DFT results

r2SCAN meta-GGA predicts that AsCaGaO in P6$_{3}$mc (remark: doubtful: two programs disagree under PBEsol) has a direction-averaged optical dielectric constant of 6.901, a n$_{avg}$ (long-wavelength limit, mean over directions) of 2.627 and a n$_{e}$ − n$_{o}$ of -0.574.
HSE06 hybrid DFT predicts that AsCd$_{2}$Sb$_{3}$Sn$_{2}$ in C2 (under uniaxial strain of +3% in the [100] direction, other dimensions fixed) has an energy difference ΔE with respect to the unstrained lattice of 6.262 meV atom⁻¹ and a uniaxial stress (tension positive) of 2.037 GPa.